DFT results

* O_i in amorphous InGaZnO₄, at a site where it rests at charge 0 as a peroxide ion, with O bonded to In at 2.22 Å, and O bonded to Ga at 1.92 Å, Ga at 2.08 Å, In at 2.39 Å, Fermi level at the conduction band minimum, against ½O2: DD-PBE0 (remark: a learned potential made the glass; not checked against measurements, and a related check on crystals missed; one site in one model; includes a lasting rearrangement of the glass) energy of formation for charge state -2 -1.89 eV
* O₃ on the clean Ti-terminated TiN(111) surface, coverage 1.08 per nm², reacted: split into 3 × O (on Ti), 2 O-O bonds opened: vdW-DF2 (remark: the same calculation in r2SCAN+rVV10 missed its lab check) ΔE_ads, reactive, from the gas phase (exothermic < 0) -18.82 eV